Task: estimate the a learned potential, quasi-harmonic to first order, on a structure that the potential relaxed and DFT didn't result for double perovskite LiBa2ReO6.
Answer: MLIP-predicted CLTE at room temperature, averaged over the three axes 16.9 10⁻⁶/K, MLIP-predicted mean CLTE, 300 K to 1000 K 18.3 10⁻⁶/K, mean Grüneisen constant at room temperature using a machine-learned force field 1.97, (∂P/∂T)_V at room temperature from a machine-learned interatomic potential 4.90 MPa/K, lattice thermal expansion coefficient (1/a)(da/dT) at room temperature with an ML potential 16.9 10⁻⁶/K and linear thermal expansion coefficient along the b axis at room temperature from a machine-learned potential 16.9 10⁻⁶/K